1. palladium silver sulfide PdAgS4 (P2/c), S_Pd^× defect, supercell size: 24 atoms: HISS (remark: doubtful: the cell's symmetry or starting geometry may have kept it from a lower structure) density of states N(E) averaged over approximately EF ± 0.4 eV 0.386 states/eV per atom
2. lanthanum nickel gold arsenide La2Ni3AuAs4 (P-4m2): HSE06 density of states N(E) averaged over approximately EF ± 0.4 eV 0.320 states/eV per atom
3. hafnium zirconium nitride HfZr6N7 (I4/mmm), O_N defect (site 2 of 4), x_O = 14.3%: HSE06 density of states N(E) averaged over approximately EF ± 0.4 eV 0.294 states/eV per atom
4. calcium bismuth arsenide Ca2BiAs (P4/mmm): HSE06 density of states N(E) averaged over approximately EF ± 0.4 eV 0.337 states/eV per atom
5. intermetallic MoAl4 (Cm), Fe_Al defect (site 2 of 7), 1 out of 24: PBEsol density of states N(E) averaged over approximately EF ± 0.4 eV 0.389 states/eV per atom, spin polarisation of the electronic states near the Fermi level 2.93 %, net spin magnetic moment per cell 3.249 μB, maximum local spin moment 2.655 μB
6. intermetallic LaAg9Zn3 (P-1), Zn_Ag^× defect (14-fold site), supercell size: 26 atoms: PBEsol density of states N(E) averaged over approximately EF ± 0.4 eV 0.407 states/eV per atom
7. Pt4S4Se3Te (P3m1), neutral H interstitial, 36-atom cell: r2SCAN+rVV10 density of states N(E) averaged over approximately EF ± 0.4 eV 0.229 states/eV per atom
8. zirconium iron antimonide Zr6FeSb2 (P-62m), Ti_Zr defect (13-fold site), x_Ti = 8.33%: r²SCAN density of states N(E) averaged over approximately EF ± 0.4 eV 0.907 states/eV per atom
9. intermetallic Zr2AuZn (Fmmm): PBEsol density of states N(E) averaged over approximately EF ± 0.4 eV 0.910 states/eV per atom
10. Mg4Y5Zn (P4/mmm), Ca substituting for Y (site 2 of 3), 10% Ca: r2SCAN+SOC density of states N(E) averaged over approximately EF ± 0.4 eV 0.895 states/eV per atom
11. tin germanide Sn5Ge7 (P2), Va_Ge^× defect (site 4 of 4), supercell size: 24 atoms: r²SCAN density of states N(E) averaged over approximately EF ± 0.4 eV 0.237 states/eV per atom
12. intermetallic MgLa2Cu3Zn4 (P-4m2): SCAN+rVV10 density of states N(E) averaged over approximately EF ± 0.4 eV 0.677 states/eV per atom